First-principles data

Compound & Symmetry & Theory & G-modulus [GPa] & Elastic modulus [GPa] \\
\hline
Zr5CuPb3 & P63/mcm & r2SCAN meta-GGA & 66 & 165 \\
SSe$_{2}$Zn$_{3}$ & #9 & r²SCAN+rVV10 & 32 & 83 \\
CuPdSbS3 & P212121 & r²SCAN+rVV10 & 25 & 66 \\
NiPr & #63 & r2SCAN meta-GGA & 16 & 44 \\
La2CuAu2 & C2/m & r2SCAN meta-GGA & 13 & 37 \\
CuPrSe$_{3}$Sr & #62 & r²SCAN+rVV10 & 28 & 71 \\
sulvanite-type Cu$_{3}$S$_{4}$Ta & - & r2SCAN meta-GGA & 27 & 67 \\
CsCu$_{3}$Se$_{4}$Ti & #11 & r2SCAN meta-GGA & 12 & 31 \\
Sc6Zr2N & C2/c & r2SCAN meta-GGA & 43 & 108 \\
Ca$_{2}$O$_{4}$Zr & #55 & r²SCAN+rVV10 & 75 & 191 \\
LuHgPb & Cmmm & r2SCAN meta-GGA & 20 & 54 \\
MgRh$_{4}$Sc$_{3}$ & #229 & r2SCAN meta-GGA & 67 & 173 \\
Lu$_{3}$SSb$_{2}$ & #164 & r2SCAN meta-GGA & 49 & 121 \\
Sc4SeS5 & C2/m & r2SCAN meta-GGA & 35 & 86 \\
Na$_{4}$O$_{4}$Sn & #2 & r2SCAN meta-GGA & 27 & 68 \\
CoO$_{8}$Te$_{3}$Zn & #5 & r²SCAN+U & 25 & 64 \\